DFT results

compound  space group  case  method  remark  result  expt.
La4SnS3  I4/mmm  -  r2SCAN+D3(BJ)  -  density of states within about 0.4 eV of the Fermi energy 0.433 states/eV per atom  -
B1 Ga1 N1 Sb1  Pmc2_1  -  hybrid DFT (HSE06)  -  ΔEf 0.0 eV/atom  -
C2 Fe2 La1  I4/mmm  +3% biaxial strain in the (001) plane  revTPSS  -  density of states within about 0.2 eV of the Fermi energy 0.577 states/eV per atom  -
Cd4 Mg1 S2 Se3  Imm2  -  DFT (r2SCAN)  -  unit-cell edge length a 4.238 Å; cell length b 4.247 Å; c 29.84 Å; theoretical density 4.792 g cm⁻³; average nearest-neighbor distance ⟨dNN⟩ 2.569 Å; shortest Cd–neighbor distance in the first coordination shell 2.557 Å  -
Cl6 Cu2 Ge1  R-3  -  DFT (r2SCAN)  doubtful  directionally averaged hole effective mass (harmonic mean) 4.415 m_e  -
As4 Ge3  I-43d  on the lattice of Zr3As4  DFT (r2SCAN)  -  average distance from the Ge site to its 8 nearest neighbors 2.896 Å  -
S1 Sn4 Te3  R-3m  +2% uniaxial strain along [11-20]  PET-OMAD-S (machine-learned potential)  without LO-TO splitting  highest-frequency Γ mode without LO–TO splitting 178 cm⁻¹  -
BaGeF4  P4/mmm  -  N12-SX  -  computed band gap Eg 4.6 eV  -
H1 In1 Rb1 Sb1  P3m1  -  DFT (r2SCAN)  doubtful: two programs disagree under PBEsol  mean clamped-ion dielectric constant 7.856; long-wavelength index of refraction (isotropic average) 2.803  -
S4 Se2 Ti2 Zr1  P3m1  -  HSE06+D3(BJ)  -  computed smallest direct gap 0.655 eV  -
Co1 Ni2 Pd1  R3m  +2.4% biaxial strain in the (0001) plane  DFT (r2SCAN)  -  wavenumber of the lowest-lying optical phonon at the Brillouin zone centre (negative if imaginary) 76.00 cm⁻¹  -
Zr2TiPt  P4/mmm  -  hybrid DFT (HSE06)  -  computed band gap Eg 0.0 eV  -
Ag2 Be1 Se1 Sn1 Te3  P1  -  hybrid DFT (HSE06)  -  atomic volume 29 Å3/atom  -
S3 Se3 Sn2 Zr1  P3m1  at 1 GPa  rVV10  -  atomic volume 24 Å3/atom  -
Mg1 Pb1 Sr2 Te4  P2/m  -  DFT-PBEsol  -  wavenumber of the lowest-lying optical phonon at the Brillouin zone centre (negative if imaginary) 39.31 cm⁻¹; mean clamped-ion dielectric constant 8.869; long-wavelength index of refraction (isotropic average) 2.978  -
Ga1 In1  P-6m2  -  DFT-PBEsol  -  bulk modulus B 48 GPa  -
Al1 Ca1 Ga1 S2 Se2  P2_1  -1.6% biaxial strain in the (010) plane  DFT (r2SCAN)  -  unit-cell edge length a 6.859 Å; cell length b 7.713 Å; c 6.865 Å; theoretical density 3.557 g cm⁻³; average nearest-neighbor distance ⟨dNN⟩ 2.366 Å; maximum first-shell Ga–neighbour separation r_max 2.416 Å  -
As1 Ga4 Sb3  P-4m2  -  DFT (r2SCAN)  -  computed band gap Eg 0.3 eV  GaAs0.25Sb0.75 (alloy, F-43m): band gap = 0.68 eV (polycrystal, 300 K, optical)
Ga1 Mo1 Ta2  P4/mmm  -  PET-MAD-S 1.6 (machine-learned potential)  without LO-TO splitting  highest-frequency Γ mode without LO–TO splitting 222 cm⁻¹  -
Al3Ge  Fm-3m  -  vdW-DF-cx  -  ΔEf 0.1 eV/atom  -
Br3 Cl1 O1 Rb1 V1  P1  -  DFT (r2SCAN)  -  computed band gap Eg 1.1 eV  -
S4 Sn1 W1  Cm  -  optB88-vdW  -  atomic volume 22 Å3/atom  -
Cd1 Mg1 S1 Te1  Pmm2  -1.5% biaxial strain in the (100) plane  DFT-PBEsol  -  wavenumber of the lowest-lying optical phonon at the Brillouin zone centre (negative if imaginary) 48.88 cm⁻¹  -
Cd1 Mg1 Te3 Zn1  P1  -  DFT-PBEsol  without LO-TO splitting  highest-frequency Γ mode without LO–TO splitting 255 cm⁻¹  -
zinc aluminate spinel  -  -  PBEsol+U  -  computed band gap Eg 4.2 eV  -
Ga5Al2P3Sb4  R3m  -3% biaxial strain in the (0001) plane  PET-OMAD-S (machine-learned potential)  -  wavenumber of the lowest-lying optical phonon at the Brillouin zone centre (negative if imaginary) 26.48 cm⁻¹  -
Al1 In5 N6  Cmmm  -  DFT-PBEsol  without LO-TO splitting  highest-frequency Γ mode without LO–TO splitting 577 cm⁻¹  -
Cd2 Mg2 S3 Se1  P1  -  DFT-PBEsol  -  average electron effective mass 0.17 m_e  -
Ca1 F6 Ni1  R-3  +4.5% uniaxial strain along [1-100]  hybrid DFT (HSE06)  -  computed smallest direct gap 4.385 eV  -
Br12 Cs1 Pb4 Rb3  Pm  -  DFT (r2SCAN)  -  ΔEf -1.6 eV/atom  -
B3N2As  I-4m2  at 7.5 GPa  DFT (LDA)  -  computed smallest direct gap 0.984 eV  -
nickel monogermanide (NiGe)  P6_3/mmc  -  hybrid DFT (HSE06)  -  density of states within about 0.2 eV of the Fermi energy 0.366 states/eV per atom; average Fermi velocity 9.098 10⁵ m/s  -